DFT results

- GaSb (gallium antimonide), antimony-site hydrogen (H_Sb), at the chemical-potential limit giving the lowest formation energy, Δμ(H) = -0.71 eV, Δμ(Sb) = -0.42 eV (elemental references): r2SCAN+rVV10 with HSE06 band edges (remark: an unsure finite-size correction; the defect may not keep this charge in a larger cell; not checked against measurements) formation energy with Fermi level at valence band top (charge -3) 5.49 eV
- InGaZnO4 (IGZO) [No. 10], gallium-site silver (Ag_Ga), Ga and Zn ordered in rows, charge +1, spin 1/2, about Cs symmetry, nucleus: In with 6 O at 2.13 to 2.23 Å, 4.86 Å from the atom with the most spin, mean of 2 alike: PBEsol on HSE06 geometries (remark: the isotropic part lacks core polarization) isotropic ¹¹⁵In hyperfine coupling a -5.77 MHz, axial ¹¹⁵In hyperfine coupling b (A∥ = a + 2b) 0.30 MHz
- ordered Hf0.5Zr0.5O2 [No. 7], zirconium vacancy (V_Zr), spin magnetic moments of 0 and 1 μB in charge states -2 and -3, respectively, metastable in charge state -2: hybrid DFT (HSE06) (remark: one charge is never the lowest (negative U)) transition level above valence band (-2/-3) 1.73 eV, transition level below conduction band (-2/-3) 3.89 eV
- low quartz (silica), complex of silicon-site aluminum and silicon-site boron (Al_Si–B_Si), charge -1, spin 1/2, about C1 symmetry, nucleus: Si with 4 O at 1.59 to 1.63 Å, 3.24 Å from the atom with the most spin: hybrid DFT (HSE06) (remark: HSE06, which gave the structure, may spread the hole too far; the isotropic part lacks core polarization) principal ²⁹Si hyperfine value (smallest in size) 1.44 MHz, principal ²⁹Si hyperfine value (middle in size) 2.57 MHz, principal ²⁹Si hyperfine value (largest in size) 2.79 MHz
- gaseous Ga(NCO), name: (isocyanato)gallium: ωB97M-V without VV10//ωB97X-D3(BJ) dipole moment 3.30 D
- amorphous In-Ga-O with In:Ga = 1:1, O atom (bonded to 2 In and 1 Ga; 3.87 Å from the defect) at interstitial H (charge -1; as a hydroxyl; nearest metals In at 2.6 Å, In at 2.7 Å, Ga at 2.8 Å, In at 2.8 Å and In at 3.0 Å): DFT (r2SCAN) (remark: such values missed their lab check; a learned potential made the glass; the structure isn't a minimum in HSE06; metals trap two of the electrons, and in HSE06 such forms are almost never as stable as charge +1; includes a lasting rearrangement of the glass) quadrupole coupling C_Q of ¹⁷O 4.67 MHz, field-gradient asymmetry η 0.78
- zinc-blende GaAs [F-43m], S on As's site, charge +1, no free-carrier scattering, 1e20 defects/cm³: r2SCAN + T-matrix and Boltzmann transport (remark: this method missed its lab check on dopants that give free carriers) mean phonon-defect scattering rate from the mass change alone (0.5 THz) 0.0040 ns⁻¹, mean phonon-defect scattering rate from the mass change alone (1 THz) 0.070 ns⁻¹, mean phonon-defect scattering rate from the mass change alone (1.5 THz) 0.44 ns⁻¹, mean phonon-defect scattering rate from the mass change alone (2 THz) 2.5 ns⁻¹, mean phonon-defect scattering rate from the mass change alone (3 THz) 9.8 ns⁻¹, mean phonon-defect scattering rate from the mass change alone (4 THz) 3.2 ns⁻¹
- decomposition of surface-bound H2O to surface-bound OH and H on Rh(111) with 7.9 coadsorbed O atoms per nm², in-plane cell area 1.01 nm²: r2SCAN+rVV10//rev-vdW-DF2 (remark: the same calculation in rev-vdW-DF2 missed its lab check on clean surfaces' barriers; the barrier may be too high, as the path starts above the reactants' lowest state; the layer rearranges into a higher form than its reference, and a lower one may exist; the search may have missed a lower arrangement of the layer; the slab's lower magnetic state isn't used) energy of the transition state relative to the gas-phase reactant 1.59 eV, energy of the transition state less that on the clean surface, both relative to the gas 1.27 eV
- aqueous cleavage of the Al-O bond of Al(OH)2(H2O)-OSi(OH)3 (a cluster model of a silicate of Al) by acetic acid, 3 additional explicit water molecules, 1 M etchant, pathway in which the metal first binds the incoming group: ωB97M-V/SMD//B3LYP-D4 (remark: this method missed its lab check; includes the metal's uptake of water; the metal may hold too few waters; forms with a further bridge, which can be much lower, were left out) Gibbs energy of the reactant complex relative to the separated reactants (25 °C) -14.7 kJ/mol, Gibbs energy of the first transition state relative to the separated reactants (Al-O forms, 25 °C) -5.8 kJ/mol, Gibbs energy of the first intermediate relative to the separated reactants (with the bond whole and a new group other than water on the metal, 25 °C) -21.4 kJ/mol, Gibbs energy of the second transition state relative to the separated reactants (H transfer, 25 °C) -0.7 kJ/mol, Gibbs energy of the second intermediate relative to the separated reactants (with the bond whole and a new group other than water on the metal, 25 °C) -1.0 kJ/mol, Gibbs energy of the third transition state relative to the separated reactants (Al-O breaks, 25 °C) 17.7 kJ/mol
- bare W(110), reaction MoCl5 → MoCl4* + Cl* at a full inhibitor layer of butanethiol (bound by BuSH → C4H9* + S* + ½ H2; 2.7 per nm²), 1.48 nm² cell: rev-vdW-DF2//r2SCAN+rVV10 (remark: not checked against measurements; its electronic state is in doubt; the inhibitors move aside, over an unknown barrier) transition-state energy (relative to the separated reactants) -3.97 eV, activation barrier (from the adsorbed state) 0.29 eV, shift of the transition-state energy by the inhibitor (inhibited less uninhibited surface, each at its best site) 2.17 eV
- zinc and hafnium co-doped AlN, hexagonal BN-like polymorph with planarity enforced, 16.7% and 16.7% of cation sites respectively, stress-free, Al32Zn8Hf8N48 SQS supercell, one configuration: DFT (LDA) (remark: not checked against measurements) lattice constant a 3.366 Å, lattice constant c 4.291 Å
- clean Si(001)-(2×1) surface, band of the bend of SiH bonded to three Si (2 modes per cell) at the reacting site after the step Si2H6(g) → Si2H5* + H* (at the two atoms of one dimer (bare Si and bare Si)), in-plane cell area of 2.4 nm²: r2SCAN+rVV10 (remark: not checked against measurements; this method's intensities are noisy on Si and Ge, and weak ones by twofold or more; the product may have lower forms) infrared intensity (per cell, field normal to the surface) 1.0 km/mol
- amorphous oxide with a metal composition of In:Ga:Zn = 1:1:4, Zn atom (bonded to 4 O at 1.94 to 2.07 Å), undefected host, quenched structure no. 1: LAK on r2SCAN geometries (remark: such values missed their lab check; a learned potential made the glass) quadrupole coupling C_Q of ⁶⁷Zn -21.4 MHz
- atomic oxygen incorporated interstitially just below the Al-terminated (110) facet of Al3Ta, least strongly bound atom of the O adlayer (4.3 nm⁻², 3 per cell), lowest-energy site at a depth of 2.15 to 5 Å, other adatoms remaining on the surface: rev-vdW-DF2 height of O above the clean surface's top atoms -3.85 Å, distance from O to the nearest Al 1.95 Å, distance from O to the nearest Ta 2.12 Å, distance from O to the nearest other O of the layer 5.31 Å, Bader charge of O -1.85 e
- 4H-silicon carbide, complex of carbon-site nitrogen and nitrogen in an interstitial position (N_C–N_i), 4H polytype, charge +1, spin 1/2, on the quasi-cubic site of C, about Cs symmetry, nucleus: C with 1 N at 1.38 Å and 2 Si at 1.80 Å, with the most spin: hybrid DFT (HSE06) principal ¹³C hyperfine value (smallest in size) -0.13 MHz, principal ¹³C hyperfine value (middle in size) 2.22 MHz, principal ¹³C hyperfine value (largest in size) 192 MHz, core-polarization part of the isotropic ¹³C hyperfine coupling -73.6 MHz
- pristine Mo(110), surface Mo atom (bonded to 10 Mo, and to In of the adsorbate; 0.1 Å below the adsorbate-free surface's top heavy atom; one of 2 alike) beside the adsorbed product of the step InMe3 → InMe2* + Me*, coverage = 0.89/nm2: r2SCAN on r2SCAN+rVV10 geometries (remark: the product may have lower forms) Bader charge of Mo (ground state) -0.10 e, Bader charge of Mo (with the core hole, counting its charge) -0.56 e, range of the initial-state Mo 3d5/2 shifts over the like atoms (highest less lowest) 0.27 eV
- Ru (ruthenium) [No. 194], substitutional Te on the Ru site at the maximum of the generalized stacking fault energy (GSFE) curve for 1/3[-12-10] slip on the (10-10) plane: DFT (r2SCAN) Bader charge of Te (on the site nearest the fault plane) 0.16 e, distance from Te to its nearest atom (on the site nearest the fault plane) 2.567 Å, Bader charge of Te (far from the fault) 0.16 e, distance from Te to its nearest atom (far from the fault) 2.702 Å, relaxation volume (far from the fault) 6.3 Å³
- non-crystalline Si3N4 with 4.3 surface NH2 and 4.3 surface NH per square nanometer, reaction [C2H2N3]* + HfCl4 → Cl* + [C2H2N3]HfCl3 at a full inhibitor layer of 1,2,4-triazole (bound by triazole + NH2* → C2H2N3* + NH3; 3.4 per nm²), A = 1.16 nm² per cell: ωB97M-V//r2SCAN+rVV10 (remark: not checked against measurements; its edge-sharing tetrahedra may be unusually reactive; one patch of a glass that a learned potential made; the slab has a lower form) transition-state energy (relative to the separated reactants) 0.49 eV, activation barrier (from the adsorbed state) 2.29 eV, reaction energy (from the separated reactants to the adsorbed products) -0.74 eV, reaction energy (from the separated reactants to the separated products) 0.19 eV
- amorphous Al2O3 bearing 7.2 fluorine atoms per square nanometer, reaction MoO2Cl2 → MoO2Cl* + Cl* at a full inhibitor layer of aniline (bound by aniline → aniline*; 0.9 per nm²), A = 1.11 nm² per cell: HSE06-D3(BJ)//r2SCAN+rVV10 (remark: not checked against measurements; from a constrained structure, not a true saddle; one patch of a glass that a learned potential made; the constraint may raise the top; the slab has a lower form) transition-state energy (relative to the separated reactants) -0.46 eV, activation barrier (from the adsorbed state) 0.63 eV
- an O vacancy in amorphous In-Ga-Zn oxide (In:Ga:Zn = 3:1:2), 168-atom sample no. 1: r2SCAN + transition-state theory (remark: a learned potential made the glass; not checked against measurements; corrected for the glass's own relaxation) activation energy of the defect's diffusivity (charge +2, 100 to 400 °C) 1.49 eV, log10 of the diffusivity's Arrhenius prefactor in cm²/s (charge +2, 100 to 400 °C) -0.6
- Cu1 In1 Pt2 [No. 123], (001)-oriented single crystal, current direction [100], completely diffuse boundary scattering at the surfaces: r2SCAN + a Boltzmann size-effect model (remark: not checked against measurements; its bulk resistivity comes from a calculation that missed its lab check) thin-film resistivity at 295 K (5 nm thick) 24.6 μΩ cm, thin-film resistivity at 295 K (10 nm thick) 17.9 μΩ cm, thin-film resistivity at 295 K (20 nm thick) 13.8 μΩ cm
- rock-salt MgO with 1 Sr for Mg in 16 formula units, stress-free: r2SCAN+rVV10 (remark: not checked against measurements) energy relative to 0.937 rock-salt MgO + 0.063 rock-salt SrO 164.7 meV per formula unit
- gas-phase dissociation MeN=CH2⁺ → CH3NCH⁺ + H, parent molecule: N-methylmethanimine: ωB97M-V//ωB97X-D3(BJ) (remark: not checked against measurements) dissociation energy at 0 K 1.37 eV
- ferroelectric orthorhombic hafnium oxide, oxygen-site carbon (C_O), charge -1, spin 1/2, on the O site with 4 Hf at a mean 2.18 Å, about C1 symmetry, nucleus: Hf with 6 O at 2.09 to 2.31 Å and 1 C at 2.21 Å, 2.21 Å from the atom with the most spin: PBEsol on HSE06 geometries (remark: the electron may be partly the host's own) net spin on the atom (in its Voronoi cell) 0.035 electrons